{"compound": "initial complex of RhCl(CO)2 with GeH4 on the gas-phase ligand-exchange pathway to RhH(CO)2 + GeH3Cl", "system": "calculated as a singlet", "method": "ωB97X-D3(BJ)", "germanium–chlorine distance for the bond that the reaction forms [Å]": 3.21, "Mayer bond order for the germanium–chlorine bond established in the course of the reaction": 0.06}
{"compound": "complex of SnHCl with GeH3Cl formed when SnCl2 and GeH4 exchange ligands in the gas phase", "system": "calculated as a singlet", "method": "ωB97X-D3(BJ)", "germanium–chlorine distance for the bond that the reaction forms [Å]": 2.21, "Mayer bond order for the germanium–chlorine bond established in the course of the reaction": 0.82}
{"compound": "the gas-phase protolysis GeCl2F2 + HF → GeClF3 + HCl", "method": "ωB97X-D3(BJ)", "d(Ge-Cl) for the reacting bond of reactant 1 [Å]": 2.09, "Mayer bond index for the Ge-Cl bond that reacts in the first reactant": 1.15, "Hirshfeld charge q_Ge in reactant 1 [e]": 0.58, "H–F bond length (reacting bond, second reactant) [Å]": 0.93, "MBO(H–F) for the reacting bond in the second reactant": 0.97}